crystal; symmetry; functional; γ (most stable face and termination) [J/m2]; work function of the most stable termination of the lowest-energy surface [eV]
ScTiNi2Sn2; R3m; r2SCAN; 1.23; 4.14